Computed values

## non-crystalline Bi₂O₃–TiO₂–PbO (46 mol% Bi₂O₃, 29.2 mol% TiO₂, 24.8 mol% PbO)
r²SCAN with HSE06's shift results
remark: a learned potential made the glass
calculated Tauc gap: 3.23 eV
refractive index at 633 nm: 2.381